DFT results

Compound & Space group & Method & Result \\
\hline
C4H6CuN6Na2O4 & P2/c & r²SCAN+rVV10 & elastic constant (C44) 11.9 GPa; elastic constant (C55) 13.6 GPa; elastic constant (C66) 9.5 GPa; elastic constant (C15) -4.3 GPa; elastic constant (C25) 3.3 GPa; elastic constant (C35) -4.7 GPa \\
LaAl$_{8}$ & I4/mmm, #139 & DFT-r2SCAN & colour CIELAB (L*) 90; colour CIELAB (a*) 1; colour CIELAB (b*) -1; colour CIELAB (C*) 1 \\
PtZnBi & F-43m & DFT-r2SCAN & unscreened plasma energy of free electrons 6.20 eV; lowest plasmon 13.79 eV; sunlight absorbed by an opaque piece 39 %; daylight through a 10 nm film 23 %; mean interband ε2 from 800 to 2500 nm 21 \\
C2H7N7O3 & Fdd2 & r²SCAN+rVV10 shifted to the HSE06 gap & refractive index at 589 nm (along a) 1.57; refractive index at 589 nm (along b) 1.73; refractive index at 589 nm (along c) 1.60 \\